Computed values

4H-carborundum (space group #186), Sc_Si-V_C complex, hk pair with h on the C sublattice and k on the Si sublattice, net magnetic moment 0 μB when the charge is -1 and 1 μB when it is -2 by DD-r2SCAN (remark: the spin is unsure; a lower electronic state was found; such values missed their lab check) → relaxation energy (charge -1, from the geometry of charge -2) 0.49 eV, Huang Rhys factor (charge -1, from the geometry of charge -2) 9.9, effective phonon energy (charge -1, along the -1/-2 configuration coordinate) 44 meV, relaxation energy (charge -2, from the geometry of charge -1) 0.50 eV, Huang Rhys factor (charge -2, from the geometry of charge -1) 9.7, effective phonon energy (charge -2, along the -1/-2 configuration coordinate) 46 meV
beta-gallium sesquioxide (space group #12), Mo_Ga defect, on Ga bonded to 6 O at 2.00 Å on average, magnetization 0 μB per cell at charge +3 and 1 μB per cell at charge +2, not the lowest-energy form at charge +3 by hybrid DFT (HSE06) (remark: such values missed their lab check) → relaxation energy (charge +3, from the geometry of charge +2) 1.06 eV, Huang Rhys factor (charge +3, from the geometry of charge +2) 28, effective phonon energy (charge +3, along the +3/+2 configuration coordinate) 32 meV, relaxation energy (charge +2, from the geometry of charge +3) 1.13 eV, Huang Rhys factor (charge +2, from the geometry of charge +3) 29, effective phonon energy (charge +2, along the +3/+2 configuration coordinate) 33 meV
alpha-aluminum(III) oxide, Fe_i defect, net magnetization 1 μB (q = -1), 2 μB (q = -2) by hybrid DFT (HSE06) (remark: one charge is never the lowest (negative U); the spin is unsure; a lower electronic state was found; such values missed their lab check) → relaxation energy (charge -1, from the geometry of charge -2) 1.76 eV
alpha-quartz SiO2 (space group P3221), Ge on Si's site next to a vacancy of O, net spin 1 μB at charge +1 and 0 μB at charge 0, in a metastable form at charge +1 by DFT (r2SCAN) (remark: one charge is never the lowest (negative U); from an extrapolated curve; such values missed their lab check) → relaxation energy (charge +1, from the geometry of charge 0) 1.33 eV, Huang Rhys factor (charge +1, from the geometry of charge 0) 47